Simulation summary

Q: What does optB88-vdW//r²SCAN+rVV10 give for the reaction Si-H* + aniline → Si-NHPh* + H2 on Si(100)-(2×1):H with one H per dimer atom (supercell area of 1.18 nm²) (remark: not checked against measurements)?
A: The reaction energy to the adsorbed products, relative to the separated reactants is -0.57 eV, the ΔEr for non-interacting reactants going to non-interacting products is -0.48 eV and the energy of desorption of the volatile product is 0.09 eV.

Q: What does r²SCAN+rVV10 with HSE06 band edges give for potassium at an interstitial site (Kᵢ) in tungstenite (tungsten disulfide) in No. 194 (remark: a lower state may be missing)?
A: The highest stable charge q is 1 e and the lowest stable charge state q is 0.00 e.

Q: What does RPBE give for Pd ad-cluster of 3 atoms on W(110) (most favorable adsorption geometry found, cluster unreacted with the surface) (remark: the same calculation in r2SCAN+rVV10 missed its lab check; this method wrongly makes the bulk metal magnetic)?
A: The formation energy per atom relative to the bulk metal is -0.90 eV.

Q: What does DFT (r2SCAN) give for an O atom (neighbours Ga at 1.82 Å (which has 3 O), Zn at 1.95 Å (4 O), In at 2.18 Å (6 O); 2.9 Å from the defect) at interstitial H (charge -1; as H on metal; nearest metals Ga at 1.6 Å, Ga at 2.3 Å, In at 2.5 Å, Ga at 3.0 Å and Ga at 3.2 Å) in amorphous InGaZnO4 (cooled at 270 K/ps) (remark: such values missed their lab check; a learned potential made the glass; usually not the lowest form at this charge)?
A: The ¹⁷O NMR quadrupolar coupling parameter C_Q is 6.15 MHz and the asymmetry parameter η of the electric field gradient tensor is 0.28.

Q: What does DFT (r2SCAN) give for an O atom (neighbours Ga at 1.84 Å (which has 4 O), In at 2.10 Å (4 O), In at 2.20 Å (5 O); 2.59 Å from the defect) at an O vacancy holding one H (charge -1; as H on metal; the missing O was bonded to 2 In and 2 Zn; nearest metals Zn at 1.5 Å, Zn at 2.1 Å, In at 2.5 Å, In at 2.5 Å and In at 2.9 Å) in amorphous In-Ga-Zn oxide (In:Ga:Zn = 2:1:1) (remark: such values missed their lab check; a learned potential made the glass; it may ionize in a larger cell; metals trap two of the electrons, and in HSE06 such forms are almost never as stable as charge +1; includes a lasting rearrangement of the glass)?
A: The ¹⁷O NMR quadrupolar coupling parameter C_Q is 6.13 MHz and the asymmetry parameter η of the electric field gradient tensor is 0.23.

Q: What does HSE06 on r²SCAN geometries give for a Ga atom (neighbours O at 1.86, 1.92, 1.92, 1.94 and 2.02 Å; nearest metal Ga at 2.82 Å; 4.04 Å from the defect) at interstitial H (charge 0; as H on metal; nearest metals Ga at 2.0 Å, Ga at 2.4 Å, Ga at 2.9 Å, Ga at 3.0 Å and Ga at 3.0 Å) in amorphous Ga-Zn-O with Ga:Zn = 5:1 (remark: a learned potential made the glass; this form is never the stable one in HSE06)?
A: The s-orbital spin population in the atom's PAW sphere is 0.001 electrons, the p spin population ρp inside the atom's PAW sphere is 0.002 electrons and the d contribution to the atomic spin moment inside the PAW sphere is 0.001 electrons.

Q: What does B2GP-PLYP-D3(BJ)//ωB97X-D3(BJ) give for the gas-phase dissociation CoCl2(py) → CoCl2 + pyridine (py: pyridine) (remark: not checked against measurements)?
A: The BDE at 0 K is 1.38 eV.

Q: What does detailed balance with unit sticking on r²SCAN+rVV10//rev-vdW-DF2 give for cyclo-CH₂CH₂CH₂CH₂CH₂ adsorbed on Cu(111) (remark: the same calculation in rev-vdW-DF2 missed its lab check on binding energies)?
A: The log10(k_des/s⁻¹) at 200 °C is 9.7, the log10(k_des/s⁻¹) at 300 °C is 10.7 and the log10(k_des/s⁻¹) at 400 °C is 11.3.

Q: What does r²SCAN+rVV10 give for a capacitor at V = 0 (film: wurtzite Al₀.₇₅Y₀.₂₅N (0001), both electrodes: TaN (111) with N termination) (8 cation layers thick, ordered alloy with zigzag minority-cation chains, rocksalt TaN strained to match the film, abrupt interfaces, single domain, layers numbered from the interface the polarization points away from) (remark: not checked against measurements; the electrode is strained by up to 7.8%; an electrode reconstructed)?
A: The layer-resolved density of states at EF for cation layer 1 is 0.0026 per eV per cation, the layer-resolved density of states at EF for cation layer 2 is 0.00011 per eV per cation, the layer-resolved density of states at EF for cation layer 3 is 1.9e-05 per eV per cation, the layer-resolved density of states at EF for cation layer 4 is 3.5e-06 per eV per cation, the layer-resolved density of states at EF for cation layer 5 is 4.8e-06 per eV per cation and the layer-resolved density of states at EF for cation layer 6 is 8.6e-05 per eV per cation.

Q: What does transition-state theory on optB88-vdW//r²SCAN+rVV10 give for tricarbonyl(1,3-cyclohexadiene)ruthenium adsorbed on a full inhibitor layer of butanethiol (bound by BuSH → C4H9S* + ½ H2; 5.7 per nm²), less one molecule per cell, on clean (0001) surface of ruthenium (1.57 nm² surface unit cell, gas-phase pressure of 10 Pa) (remark: not checked against measurements; with estimated vibrations)?
A: The log10 of the equilibrium fractional coverage by the intact molecule at 250 °C, ignoring reactions is -8.7.

Q: What does DFT (PBEsol) give for rutile TiO₂ with 1 Ti replaced by Al and 1 by Ta in a supercell of 8 formula units (most stable structure found, monoclinic Cm, (110) film epitaxially constrained to IrO₂, axes referred to ideal rutile with a ≤ b) (remark: not checked against measurements; for one orientation of the dopants; undoped rutile TiO2 comes out much too soft; includes local shifts around the defects)?
A: The average polar displacement of Ti along a is 0.042 Å, the site-averaged Ti polar displacement δb is 0.042 Å and the site-averaged Ti polar displacement δc is 0.165 Å.

Q: What does PBE0-D3(BJ)/SMD//B3LYP-D4 give for the aqueous cleavage of the Si-O bond of Si(OSi(OH)3)2(OH)-OSi(OH)3 (a cluster model of SiO2) by HF with H3O⁺ (3 further explicit waters, etchant at 1 mol/L, its parts already together, associative path) (remark: this method missed its lab check)?
A: The ΔG‡(25 °C, largest rise from reactants or any earlier minimum) is 66.5 kJ/mol and the log10 of the per-bond transition state theory rate in s⁻¹ at 25 °C with 1 M preformed etchant complex is 1.1.